DFT results

Q: What does r2SCAN meta-GGA give for MgCd3S2Se2 (R3m) (-1% biaxial strain in the (0001) plane)?
A: The atomic volume is 20.7 Å³ per atom.

Task: estimate the DFT-LDA result for ordered Mg₀.₅Zn₀.₅O (R3̄m) (-0.8% uniaxial strain along [0001]).
Answer: atomic volume 9.2 Å³ per atom

Q: What does HSE06 hybrid DFT give for YTeF (C2/m)?
A: The atomic volume is 24.4 Å³ per atom.

Task: estimate the PET-OMAD-S (machine-learned potential) result for Y₃ZrSn₂ (P4̄m2).
Answer: atomic volume 26.5 Å³ per atom